At the LDA level, Ge_Si in VSi₂ (space group I4/mmm) (1 in 18) shows a density of electronic states g(E) within roughly 0.4 eV on either side of the Fermi level of 0.438 states/eV per atom.

At the MS-B86bl level, V₂GaC (space group P6₃/mmc) shows a density of electronic states g(E) within roughly 0.4 eV on either side of the Fermi level of 0.573 states/eV per atom.

According to r2SCAN, Zr₆V₅BiC₂ (space group R3m) (middle pair) (remark: doubtful: the cells may differ in a second way, such as a distortion that only some of them made, so their differences needn't come from the stated change) has a density of electronic states g(E) within roughly 0.4 eV on either side of the Fermi level of 1.022 states/eV per atom.

According to TASK, Cr_Ru⁰ in Cr₂Ru (space group Fd3̄m) (24-atom cell) has a density of electronic states g(E) within roughly 0.4 eV on either side of the Fermi level of 0.873 states/eV per atom.

At the PBEsol level, W_Al⁰ (site 2 of 3) in WAl₃ (space group Pmm2) (32-atom cell) shows a density of electronic states g(E) within roughly 0.4 eV on either side of the Fermi level of 0.381 states/eV per atom.

At the PBEsol level, Va_Hf⁰ in HfTiMoCu (space group P4mm) (32-atom cell) shows a density of electronic states g(E) within roughly 0.4 eV on either side of the Fermi level of 0.911 states/eV per atom.

At the LDA level, Y₄CN (space group Imma) shows a density of electronic states g(E) within roughly 0.4 eV on either side of the Fermi level of 0.903 states/eV per atom.

At the MS1 level, Cd_Al (site 2 of 2) in NbNiAl₂ (space group I4̄m2) (10% Cd) shows a density of electronic states g(E) within roughly 0.4 eV on either side of the Fermi level of 0.718 states/eV per atom.

At the HSE06 level, Al_Zn⁰ in BaZn₂Al (space group R3̄m) (32-atom cell) shows a density of electronic states g(E) within roughly 0.4 eV on either side of the Fermi level of 0.524 states/eV per atom.

According to HSE06, Va_Cr⁰ (14-fold site) in Mo₄Cr₅ (space group I4/mmm) (27-atom cell) has a density of electronic states g(E) within roughly 0.4 eV on either side of the Fermi level of 0.524 states/eV per atom.

According to PBEsol, Sc6Sn2Ge (space group P31m) has a density of electronic states g(E) within roughly 0.4 eV on either side of the Fermi level of 1.324 states/eV per atom.

According to BEEF-vdW, Va_Si⁰ (site 3 of 3) in NbWSi₃C₅ (space group P3m1) (40-atom cell) has a density of electronic states g(E) within roughly 0.4 eV on either side of the Fermi level of 0.333 states/eV per atom.

According to SG4, a neutral Co-on-Ru antisite in Ru4Ir4Co (space group I4/mmm) (27-atom cell) has a density of electronic states g(E) within roughly 0.4 eV on either side of the Fermi level of 1.045 states/eV per atom.

According to AM05, Y₃InO (space group P6₃/mmc) has a density of electronic states g(E) within roughly 0.4 eV on either side of the Fermi level of 0.845 states/eV per atom.

According to r2SCAN, Fe₆GeSi (space group P4/mmm) has a density of electronic states g(E) within roughly 0.4 eV on either side of the Fermi level of 0.471 states/eV per atom, a spin polarization P close to the Fermi level of -6.69 % and a highest spin magnetic moment among all atomic sites of 2.717 μB.

According to OFR2, Fe₁₁Si₅ (space group Pm3̄m) has a density of electronic states g(E) within roughly 0.4 eV on either side of the Fermi level of 0.770 states/eV per atom, a spin polarization P close to the Fermi level of 40.38 % and a highest spin magnetic moment among all atomic sites of 2.618 μB.

At the HSE06 level, Hf_Nb⁰ (site 2 of 5) in HfNb₁₁ (space group C2/m) (36-atom cell) shows a density of electronic states g(E) within roughly 0.4 eV on either side of the Fermi level of 1.135 states/eV per atom.

According to r2SCAN, Va_Cu⁰ (next to 9 Cu and 3 Ge) in Cu₅Ge (space group R32) (24-atom cell) has a density of electronic states g(E) within roughly 0.4 eV on either side of the Fermi level of 0.271 states/eV per atom.

At the MS2 level, Se_Te⁰ (site 1 of 3) in Pt₃SSe₂Te₃ (space group Cm) (27-atom cell) shows a density of electronic states g(E) within roughly 0.4 eV on either side of the Fermi level of 0.279 states/eV per atom.

According to HSE06, Ta_Zr in YZr₃N₄ (space group Pm3̄m) (1 in 12) has a density of electronic states g(E) within roughly 0.4 eV on either side of the Fermi level of 0.255 states/eV per atom.

At the r2SCAN level, Ge substituting for Ga in ScZn2Ga (space group P4/mmm) (25% Ge) shows a density of electronic states g(E) within roughly 0.4 eV on either side of the Fermi level of 0.424 states/eV per atom.

According to PBEsol, SrAuSi (space group P6̄m2) (remark: doubtful) has a density of electronic states g(E) within roughly 0.4 eV on either side of the Fermi level of 0.541 states/eV per atom.

According to r²SCAN+D3(BJ), Pt₄Cu₅Ge (space group P1̄) has a density of electronic states g(E) within roughly 0.4 eV on either side of the Fermi level of 0.314 states/eV per atom.

At the r2SCAN level, Mn_Ir in Ir₂NiGa (space group Fm3̄m) (1 in 16) shows a density of electronic states g(E) within roughly 0.4 eV on either side of the Fermi level of 0.512 states/eV per atom, a spin polarization P close to the Fermi level of -34.59 %, a total spin magnetic moment of the cell of 17.41 μB and a highest spin magnetic moment among all atomic sites of 3.703 μB.

At the r²SCAN+SOC level, Pd_Bi⁰ in CaPd₃Bi (space group Imma) (30-atom cell) shows a density of electronic states g(E) within roughly 0.4 eV on either side of the Fermi level of 0.476 states/eV per atom.

According to BEEF-vdW, O substituting for C (site 2 of 3) in Ti6C5F (space group C2/m) (1 in 20) has a density of electronic states g(E) within roughly 0.4 eV on either side of the Fermi level of 0.350 states/eV per atom.

At the r2SCAN level, Pd₅Au₆ (space group C2/m) shows a density of electronic states g(E) within roughly 0.4 eV on either side of the Fermi level of 0.697 states/eV per atom.

At the LDA level, NbVInC (space group P3̄m1) shows a density of electronic states g(E) within roughly 0.4 eV on either side of the Fermi level of 0.607 states/eV per atom.

At the HSE06 level, Li substituting for Sc in Sc2C (space group P-3m1) (1 in 18) shows a density of electronic states g(E) within roughly 0.4 eV on either side of the Fermi level of 0.465 states/eV per atom.

At the r2SCAN level, Nb_Pd⁰ (site 2 of 5) in NbPd₁₄Au (space group P4/mmm) (32-atom cell) shows a density of electronic states g(E) within roughly 0.4 eV on either side of the Fermi level of 0.869 states/eV per atom.

At the HSE06 level, Nb4W3 (space group P1) shows a density of electronic states g(E) within roughly 0.4 eV on either side of the Fermi level of 0.688 states/eV per atom.

According to r²SCAN+SOC, Ga_In (site 3 of 3) in Sc₃In₅ (space group Cmmm) (1 in 20) has a density of electronic states g(E) within roughly 0.4 eV on either side of the Fermi level of 0.566 states/eV per atom.